DFT results

Compound & Space group & Theory & Remark & Calculated band gap [eV] \\
\hline
Cu2ZrTe2S & C2/m & r2SCAN & - & 0.0 \\
monoclinic Tm$_{2}$DyNa$_{3}$S$_{6}$ & C2/m & HSE06 & 4f levels left out & 3.2 \\
cubic Zn$_{2}$PtZr & F-43m & r2SCAN & - & 0.0 \\
trigonal UTlKBr$_{6}$ & P-31c & HSE06 & - & 3.0 \\